First-principles data

1. TaCu3Po4 (P-43m), temperature: 600, bands: hse06, carriers: electrons, doping: 19: strained cells' stresses (r2SCAN) longitudinal elastic constant supplied to AMSET 58 GPa